Calculations on the (001) face of BaRe₂O₈·H₂O [P1̄, no. 2] (a half layer of H termination above a half layer of O, a half layer of H and O, from the bulk band edges) with DFT-HSE06 yield an electron affinity (EA) of 3.07 eV.